DFT results

formula, case, method, remark, result
Si₄O₅N₂ (amorphous), "reaction Si-N + NH3 → Si-NH2 + H-N of one molecule with one Si-N bond, at one 1.71 Å bond picked as typical, with the attacked Si bonded to 4 N, and the leaving N to 3 Si at angles of 113° and 129° to the bond", r2SCAN+rVV10, "barely checked against measurements; a learned potential made the glass; other bonds change too; probably about 0.2 eV too low, to judge by coupled cluster on molecules; includes the molecule's move from another atom, where it may react more easily; the attacked bond doesn't fully break", activation barrier ΔE‡ referenced to the molecule's most stable precursor state at the bond 1.30 eV
"Si(110), with one H on each top Si atom", "reaction Si-H* + PH2(tBu) → Si-PH(tBu)* + H2 (PH2(tBu) = (tert-butyl)phosphine), 1.25 nm² cell", ωB97M-V//r2SCAN+rVV10, r2SCAN+rVV10 missed its lab check on barriers, transition-state energy relative to the adsorbed state 2.36 eV; apparent activation energy relative to the separated reactants 1.99 eV
amorphous SiO₂ with 4.1 × 10¹⁴ Si-CH₃ groups/cm², "etch step (*O)2Si(CH3)2 + HCl(g) → (*O)SiCl(CH3)2 + *OH (HCl breaking the Si-O back bond), at the Si that starts bonded to O at 1.64, O at 1.65, C at 1.84 and C at 1.85 Å, whose 1.65 Å bond breaks, 1.45 nm² cell", RPBE//r2SCAN+rVV10, r2SCAN+rVV10 missed its lab check on barriers; may include the release of crowding strain; one patch of a glass that a learned potential made; one site of one small amorphous model, ΔE‡ relative to the adsorbed reactants 1.52 eV; ETS (relative to separated reactants) 1.48 eV; activation energy of the reverse reaction 0.67 eV
H/Ge(001)-(2×1) with ε∥ = −3.0%, "reaction H* + H* → H2(g) (recombinative desorption) at neighbouring atoms of two dimers in one row (Ge-H and Ge-H), 2.41 nm² cell", rev-vdW-DF2//r2SCAN+rVV10, r2SCAN+rVV10 missed its lab check on barriers, activation energy 1.26 eV; overall energy barrier including desorption (largest rise from any state to a later one) 1.30 eV
amorphous HfO₂ surface with an OH density of 6.7 nm⁻², "reaction O-[C3H9Si]* + Hf(NEtMe)4 → O-Hf(NEtMe)3* + [C3H9Si]NEtMe (Hf(NEtMe)4 = tetrakis(ethylmethylamido)hafnium) at a full inhibitor layer of (dimethylamino)trimethylsilane (bound by SiMe3(NMe2) + H* → SiC3H9* + C2H7N; 2.5 per nm²), less one molecule per cell,, 1.19 nm² cell", r2SCAN+rVV10, not checked against measurements; crowded by its periodic images; one patch of a glass that a learned potential made; other bonds change too, transition-state energy relative to the adsorbed state 1.31 eV
bare W(110), "reaction C2H5O* → C2H4 + OH* at a full inhibitor layer of ethanol (bound by EtOH → C2H5O* + ½ H2; 6.7 per nm²), 1.48 nm² cell", r2SCAN+rVV10, this method missed its lab check on layers' densities and losses, "activation barrier 1.06 eV; largest step barrier relative to a minimum on the path 1.75 eV; E_rxn, adsorbed final state 0.17 eV; reaction energy after desorption of the gaseous product 0.83 eV; E_des of the gaseous product 0.66 eV"
bare (-111) surface of monoclinic ZrO₂, "etch step *ZrF + HF(g) → *ZrF-F + H (on 1 O) (HF splitting its H-F bond; once the site has reacted with 1 HF), 1.33 nm² cell", RPBE//r2SCAN+rVV10, not checked against measurements; a higher saddle may lie on the way; the saddle covers only a later part of the step, "activation barrier relative to the initial state 0.16 eV; ETS relative to the separated reactants -0.81 eV; overall barrier height, max(Ej − Ei) for state j after state i 0.19 eV"
amorphous Al₂O₃ surface with an OH density of 7.2 nm⁻², "reaction C6H5S* + H2 → PhSH + H* at a full inhibitor layer of benzenethiol (bound by PhSH + OH* → C6H5S* + H2O; 2.7 per nm²), 1.11 nm² cell", r2SCAN+rVV10, this method missed its lab check on layers' densities and losses; a higher saddle may lie on the way; includes a surface proton's move; one patch of a glass that a learned potential made; other bonds change too; the reference surface relaxed to a lower form; the slab has a lower form, transition-state energy relative to the adsorbed state 1.27 eV
otherwise H-covered 4H-SiC(000-1), "reaction SiHCl3(g) → SiCl3* + H* (dissociative adsorption) at two neighbouring top atoms (bare C and bare C), 0.98 nm² cell", rev-vdW-DF2//r2SCAN+rVV10, r2SCAN+rVV10 missed its lab check on barriers; a barrierless path may exist; a spin crossing wasn't calculated; its electronic state is in doubt, forward reaction barrier from the adsorbed state 0.01 eV; TS energy vs. separated reactants -0.40 eV; reverse reaction barrier 4.01 eV; overall kinetic barrier (largest cumulative energy climb between any state and a later one) 0.01 eV
bare TiN(100) slab, "reaction Ru(C6H6)(chd) → Ru(chd)* + C6H6* (Ru(C6H6)(chd) = (benzene)(1,3-cyclohexadiene)ruthenium) at a full inhibitor layer of butanethiol (bound by BuSH → C4H9S* + ½ H2; 5.6 per nm²), 1.78 nm² cell", optB88-vdW//r2SCAN+rVV10, "not checked against measurements; from a constrained structure, not a true saddle; its electronic state is in doubt; the inhibitors move aside, over an unknown barrier; the reference layer relaxed to a lower form", transition-state energy relative to the adsorbed state 6.46 eV
"Ti (0001) surface, no adsorbates", "etch step CCl4(g) → CCl (on 4 Ti) + 3 Cl (each on 3 Ti) (CCl4 breaking its C-Cl bond), 1.19 nm² cell", r2SCAN+rVV10, not checked against measurements; no saddle was found; r2SCAN+rVV10's magnetism here may be an artefact, activation barrier relative to the initial state 0.00 eV
amorphous Si₃N₄ with NH₂ and NH surface densities of 4.3 and 4.3 nm⁻², "etch step (*N)3Si(NH2) + HF(g) + NH3(g) → (*N)2SiF(NH2) + *NH + NH3(g) (HF breaking the Si-N back bond, with NH3 as the proton's relay), at the Si that starts bonded to N at 1.72, N at 1.75, N at 1.77 and N at 1.77 Å, whose 1.77 Å bond breaks, 1.16 nm² cell", HSE06-D3(BJ)//r2SCAN+rVV10, "r2SCAN+rVV10 missed its lab check on barriers; its edge-sharing tetrahedra may be unusually reactive; one patch of a glass that a learned potential made; one site of one small amorphous model; the surface is metastable, as it has a lower form", ΔE‡ relative to the adsorbed reactants 2.06 eV; ETS (relative to separated reactants) 0.73 eV; reverse barrier height measured from the adsorbed product state 2.18 eV